First-principles data

We ran DFT (r2SCAN) on an O atom (bonded to 2 In and 2 Zn; 2.09 Å from the defect) at an O vacancy holding one H (charge -1; as H on metal; the missing O was bonded to 2 In and 2 Zn; nearest metals Zn at 1.8 Å, In at 2.0 Å, Zn at 2.3 Å, In at 2.7 Å and In at 3.7 Å) in amorphous 5:1:6 indium-gallium-zinc oxide (remark: not checked against measurements; a learned potential made the glass; it may ionize in a larger cell; metals trap two of the electrons, and in HSE06 such forms are almost never as stable as charge +1; without the cell's charged background, about 0.2 eV higher per unit of positive charge; with the core hole its sign may differ) and found that its initial-state O 1s binding-energy shift (relative to its element's mean in the defect-free film) is -0.60 eV and its initial-state O 1s binding-energy shift (relative to the same atom without the defect) is -0.44 eV. We ran HSE06 on r2SCAN geometries on an extra K atom in borosilicate glass with four B to 15 Si (charge +1, Fermi level at mid-gap, mean over cells' lowest sites) (remark: not checked against measurements; the glass is a bond-switching model) and found that its solution energy (against a free K atom) is -3.33 eV. We ran hybrid DFT (HSE06) on an N dangling bond (backed by two Al and one Ga) with added H near the interface of SiO2 on the polar faces of Al0.25Ga0.75N (1.0 Å into the Al0.25Ga0.75N from interface 2, the N face, (000-1), of Al0.25Ga0.75N against SiO2) (remark: one site in one model; a lower structure may be missing; not checked against measurements) and found that its binding energy (positive if bound) relative to interstitial H 4.8 Å into the Al0.25Ga0.75N (Fermi level at the VBM of Al0.25Ga0.75N) is 1.48 eV, its binding energy (positive if bound) relative to interstitial H 4.8 Å into the Al0.25Ga0.75N (Fermi level at mid-gap of Al0.25Ga0.75N) is 3.26 eV and its binding energy (positive if bound) relative to interstitial H 4.8 Å into the Al0.25Ga0.75N (Fermi level at the CBM of Al0.25Ga0.75N) is 1.72 eV. When N on Al's site in wurtzite AlN (space group P63mc) (charge +3, spin 1/2, about Cs symmetry, nucleus: Al with 4 N at 1.88 to 1.90 Å, 4.6 Å from the atom with the most spin, mean of 2 alike) is calculated with hybrid DFT (HSE06) (remark: the isotropic part lacks core polarization), the isotropic ²⁷Al hyperfine coupling a is 5.37 MHz and the axial ²⁷Al hyperfine coupling b (A∥ = a + 2b) is 1.19 MHz. We ran DFT (r2SCAN) on polar orthorhombic (Pca21) HfO2 with La on 12.5% of the cation sites, Ti on 6.25% of the cation sites and compensating vacancies on 3.12% of the O sites (stress-free, one quasi-random Hf26La4Ti2O62 cell, single domain, axis 1 the long one and 3 along the polarization as counted from fluorite) (remark: not checked against measurements; the polar phase is strongly distorted) and found that its elastic constant C44 is 72 GPa, its elastic constant C55 is 30 GPa and its elastic constant C66 is 78 GPa. When the reaction Mo(N(CH3)2)* + H* → Mo* + HN(CH3)2* on Si-terminated hexagonal MoSi2(10-11) is calculated with harmonic transition-state theory on optB88-vdW//rev-vdW-DF2 (remark: the same calculation in rev-vdW-DF2 missed its lab check on barriers; the saddle is only one stage's, and another may be higher; DFT didn't follow the whole path), the log10 of the forward rate constant in s⁻¹ (200 °C, per site at unit coverages) is -5.0, the log10 of the forward rate constant in s⁻¹ (300 °C, per site at unit coverages) is -1.9, the log10 of the forward rate constant in s⁻¹ (400 °C, per site at unit coverages) is 0.3 and the log10 of the backward rate constant in s⁻¹ (300 °C, per site at unit coverages) is 6.1. We ran PBE0-D3(BJ)//ωB97X-D3(BJ) on electron-impact dissociative attachment of CF2ClBr gas forming CF2Cl and Br⁻ (remark: not checked against measurements) and found that its thermochemical threshold energy at 0 K is -0.58 eV. When Pt on Si's site in diamond cubic Si (space group Fd-3m) (charge -1, spin 1/2, about C1 symmetry, nucleus: Pt with 4 Si at 2.31 to 2.34 Å, part of the defect and with the most spin) is calculated with r2SCAN on HSE06 geometries (remark: transition-metal guests' couplings missed their lab check; not the lowest state that a search found; the ground state is unsure; much of the isotropic part may be the PAW potential's error; the orbital term is left out, and may be large; in a test radical the isotropic part was over 25% off the all-electron value), the isotropic ¹⁹⁵Pt hyperfine coupling a is -338 MHz. When the bimolecular gas-phase insertion step SiCl2 + TiBr4 → Ti(SiBrCl2)Br3 is calculated with ωB97M-V//ωB97X-D3(BJ) (remark: this method missed its lab check on transition metals' reaction enthalpies), the reaction enthalpy at 298 K is -76.9 kJ/mol, the Gibbs energy of reaction at 100 °C and 1 bar is -16.0 kJ/mol, the Gibbs energy of reaction at 200 °C and 1 bar is 1.7 kJ/mol, the Gibbs energy of reaction at 300 °C and 1 bar is 19.4 kJ/mol and the Gibbs energy of reaction at 400 °C and 1 bar is 37.2 kJ/mol. We ran optB88-vdW//r2SCAN+rVV10 on the reaction LaCp3 → C15H14La* + H* (by C-H scission; LaCp3 = tris(cyclopentadienyl)lanthanum) on bare W(110) (1.13 nm² cell) (remark: r2SCAN+rVV10 missed its lab check on barriers; crowded by its periodic images; the adsorbed molecule has a nearly broken bond) and found that its activation barrier (from the adsorbed state) is 0.22 eV. When the reaction CH2CHC* + O* → CHCHC* + OH* on Rh(111) is calculated with harmonic transition-state theory on RPBE//rev-vdW-DF2, the log10 of the forward rate constant in s⁻¹ (200 °C, per site at unit coverages) is -0.7, the log10 of the forward rate constant in s⁻¹ (300 °C, per site at unit coverages) is 1.7, the log10 of the forward rate constant in s⁻¹ (400 °C, per site at unit coverages) is 3.4 and the log10 of the backward rate constant in s⁻¹ (300 °C, per site at unit coverages) is 5.1. When the aqueous cleavage of the Si-O bond of Si(OH)3-OSiH3 (a cluster model of SiO2) by HF2⁻ (2 further explicit waters, etchant at 1 mol/L, associative path) is calculated with B3LYP-D4/C-PCM (remark: this method missed its lab check), the Gibbs energy rise at 25 °C (between the two points that set ωB97M-V's barrier) is 53.3 kJ/mol.